DFT results

am-InGaZnO4, Zn atom (neighbours O at 1.97, 2.05, 2.12 and 2.15 Å; H at 1.70 Å; nearest metal Ga at 2.87 Å; 1.7 Å from the defect) at interstitial H (charge -1; as H on metal; nearest metals Zn at 1.7 Å, Ga at 1.9 Å, In at 3.0 Å, In at 3.3 Å and Zn at 3.4 Å) / HSE06 on r2SCAN geometries (remark: such values missed their lab check; a learned potential made the glass; usually not the lowest form at this charge) / ⁶⁷Zn quadrupolar coupling constant C_Q: -13.2 MHz / EFG tensor asymmetry: 0.64